According to r2SCAN meta-GGA, the Cu9Mg10Si2(001) surface in Fmm2, No. 42 (slab: large) has an adsorption energy E_ads of Cl at the r2SCAN level of -1.96 eV, a r²SCAN adsorption energy of OH of -1.73 eV and an atomic chlorine adsorption energy minus OH adsorption energy from the r²SCAN meta-GGA of -0.23 eV.
According to r2SCAN meta-GGA, the BeCu3Mg2(0001) surface in P6_3/mmc, No. 194 (slab: large) has an adsorption energy E_ads of Cl at the r2SCAN level of -1.95 eV, a r²SCAN adsorption energy of OH of -1.89 eV and an atomic chlorine adsorption energy minus OH adsorption energy from the r²SCAN meta-GGA of -0.07 eV.
According to r2SCAN meta-GGA, the NTi12(0001) surface in P-31m, No. 162 (slab: large) has an adsorption energy E_ads of Cl at the r2SCAN level of -3.11 eV, a r²SCAN adsorption energy of OH of -2.97 eV and an atomic chlorine adsorption energy minus OH adsorption energy from the r²SCAN meta-GGA of -0.14 eV.
At the r2SCAN meta-GGA level, the GeMg3Ni2(111) surface in Fd-3m, No. 227 (slab: large) shows an adsorption energy E_ads of Cl at the r2SCAN level of -2.52 eV, a r²SCAN adsorption energy of OH of -2.11 eV and an atomic chlorine adsorption energy minus OH adsorption energy from the r²SCAN meta-GGA of -0.42 eV.